DFT results

NiAl (space group Pm-3m), Ar trapped at a vacancy of Al | r2SCAN+rVV10 on rescaled r2SCAN geometries (remark: not checked against measurements; the small cell strains the interstitial, raising its energy; the lone vacancy reconstructs, with one Ni atom moved from its own site to a site of Al) | log10 of the vacancy concentration per host atom required to trap 50% of the Ar at 100 °C: -74.6 | log10 of the vacancy concentration per host atom required to trap 50% of the Ar at 400 °C: -40.8 | log10 of the vacancy concentration per host atom required to trap 50% of the Ar at 800 °C: -25.2